PBEsol predicts that CuCd2Al (Pm) has a Cu-site bond length averaged over the 10 nearest neighbours of 2.715 Å.